[DFT (r2SCAN)] Re2W4C5 (space group No. 194), non-spin-polarized: average volume per atom = 11 Å³/atom
[DFT (r2SCAN)] SnNiMn(001) (space group No. 63): specific surface energy = 1.1 J/m2
[DFT (r2SCAN)] tetragonal zircon BiVO4 (space group I41/amd): calculated smallest direct band-gap energy Eg,dir = 2.87 eV
[DFT (r2SCAN)] Au4Pd3Bi2Te6 (space group No. 164): average volume per atom = 25 Å³/atom
[DFT (r2SCAN)] Cs3MnH5 (space group I4/mcm): B0 = 13 GPa
[r2SCAN+D4] Bi4As4O11S (space group Pc), (10-1) surface: specific surface energy = 0.5 J/m2
[r2SCAN+rVV10] Pb(IO3)2 (lead iodate) (space group No. 4): net magnetic moment μ = 0.0 μB per atom
[DFT (r2SCAN)] NiLaSi (space group No. 109): shear modulus μ = 34 GPa, elastic modulus = 91 GPa
[hybrid DFT (HSE06)] AlGa2ZnLaP4O (space group No. 160): calculated energy gap = 1.8 eV
[DFT (r2SCAN)] BiLaTeO6 (space group No. 19): density = 7.07 g cm⁻³, cohesive energy (E_coh) = 4.82 eV atom⁻¹
[Meep, on r2SCAN] Bi6SrS4 (space group No. 166): wire-grid extinction ratio (ER) at λ = 365 nm = 48.0 dB, wire-grid polarizer transmittance at 365 nm = 60 %
[r2SCAN+U] double perovskite barium nickel tungstate: lowest optical phonon frequency = 124 cm⁻¹
[DFT (r2SCAN)] SnIn3Se4 (space group No. 221): formation energy from the elements = -0.5 eV atom⁻¹
[optB86b-vdW] In2Se3 (indium(III) selenide) (space group No. 186): calculated difference between the minimum direct gap and the fundamental band gap of the freestanding monolayer = 0.23 eV, ionisation energy of a free-standing layer = 6.29 eV, vacuum level difference across the freestanding monolayer = 0.00 eV, calculated bandgap difference ΔEg (isolated layer minus bulk crystal) = 0.31 eV, net magnetic moment per unit area of a freestanding monolayer = 0 μB per nm²
[r2SCAN+rVV10] Ge4Te3S (space group R-3m): shear modulus μ = 19 GPa, elastic modulus = 47 GPa
[DFT (r2SCAN)] Be3NiTa2(01-15) (space group No. 166): specific surface energy = 2.7 J/m2